DFT results

According to HSE06 ΔSCF on r2SCAN geometries, C on Ge's site next to N on Ge's site in diamond-cubic Ge in Fd-3m (at the measured lattice, charge -3, atom: Ge with 1 N at 1.87 Å and 3 Ge at 2.44 to 2.45 Å, 1.9 Å from the defect) (remark: such values missed their lab check; one k-point can split like atoms by about 0.3 eV) has a core-level Ge 2p binding-energy shift (relative to the perfect crystal) of -0.19 eV.